Compound, Symmetry, System, experiment, Functional, Remark, Result
monoclinic Ag3Cu3Sn2, Pm, -, -, LAK, -, density of states within about 0.2 eV of the Fermi level 0.246 states/eV per atom
Mo, -, -, "shear modulus = 120 GPa (polycrystal, arc-cast), Young's modulus = 343 GPa (bcc), C11 = 463.7 GPa (single crystal, 273 K), C12 = 176 GPa (bcc, single crystal, 298 K)", PBEsol, -, density of states within about 0.2 eV of the Fermi level 0.625 states/eV per atom; mean Fermi velocity 8.000 10⁵ m/s; shear modulus (Hill average) 129.5 GPa; Young's modulus (Hill average) 336.2 GPa; elastic constant C11 492.8 GPa; elastic constant C12 170.0 GPa
tetragonal BaCuO4Zr, I4mm, at 2 GPa, -, PBEsol, doubtful, density of states within about 0.2 eV of the Fermi level 0.101 states/eV per atom
Rb2CdHfTe4, P-6m2, -, -, LDA, doubtful, density of states within about 0.2 eV of the Fermi level 0.652 states/eV per atom